Calculated properties

| Compound | Symmetry | Case | Theory | Remark | Result |
|---|---|---|---|---|---|
| hexagonal TaPbSe2 | P-6m2, #187 | (11-20) facet, t_film = 5.1 Å | r2SCAN+rVV10 | doubtful: it includes the strain energy of another functional's geometry | surface formation energy 1.04 J m-2 |
| brucite-type H2NiO2 | - | ultrathin sheet, 1 monolayer | LDA+U | - | largest on-site spin moment 1.700 μ_B |